α-cristobalite SiO2(101) with 4.9 single silanols per nm², reaction Ta-O-H* + GaMe3 → Ta-O-GaMe2* + CH4 (next cycle's ligand exchange; following O-H* + TaCl5 → O-TaCl4* + HCl and then O-TaCl4* + H2O → O-TaCl3(OH)* + HCl and then O-TaCl3(OH)* + H2O → O-TaCl2(OH)2* + HCl and then O-TaCl2(OH)2* + H2O → O-TaCl(OH)3* + HCl and then O-TaCl(OH)3* + H2O → O-Ta(OH)4* + HCl; the grafted Ta is bonded to one O and one OH of the surface), 1.63 nm² cell | transition-state theory on r²SCAN+rVV10 (remark: this method missed its lab check on barriers; other bonds change too) | log10 of the barrier-crossing rate in s⁻¹ per vacant site from the gas phase at 200 °C and 1 Torr: 3.1 | log10 of the barrier-crossing rate in s⁻¹ per vacant site from the gas phase at 300 °C and 1 Torr: 2.4 | log10 of the barrier-crossing rate in s⁻¹ per vacant site from the gas phase at 400 °C and 1 Torr: 2.0 | log10 of the first-order rate constant in s⁻¹ for barrier crossing from the adsorbed state at 100 °C: 3.6 | log10 of the first-order rate constant in s⁻¹ for barrier crossing from the adsorbed state at 200 °C: 5.5 | log10 of the first-order rate constant in s⁻¹ for barrier crossing from the adsorbed state at 300 °C: 6.6